Compound  Functional  Remark  log10 per-collision reaction probability (upper bound, 100 °C, high-pressure limit)  log10 per-collision reaction probability (upper bound, 200 °C, high-pressure limit)  log10 per-collision reaction probability (upper bound, 300 °C, high-pressure limit)  log10 per-collision reaction probability (upper bound, 400 °C, high-pressure limit)
formation of SiH2N(CH3)2 and HBr from SiH3N(CH3)2 and a free Br atom via gas-phase abstraction  collision-limit rate theory on ωB97M-V//ωB97X-D3(BJ)  no saddle was found, and the real rate may be far lower  -1.1  -0.6  -0.4  -0.3
ligand redistribution CuI(g) + BCl3(g) → CuCl(g) + BCl2I(g)  collision-limit rate theory on ωB97M-V//ωB97X-D3(BJ)  not checked against measurements; no saddle was found, and the real rate may be far lower  -9.4  -7.3  -5.9  -4.9
ligand redistribution AlF3(g) + Ga(CH3)3(g) → Al(CH3)F2(g) + Ga(CH3)2F(g)  collision-limit rate theory on ωB97M-V//ωB97X-D3(BJ)  not checked against measurements; no saddle was found, and the real rate may be far lower; the pair may be trapped as a complex  -3.2  -2.3  -1.7  -1.3